First-principles data

Ag9Cu3Sn4 in Pm
functional: r2SCAN+SOC
remark: doubtful
average DOS within approximately ±0.4 eV of the Fermi level: 0.278 states/eV per atom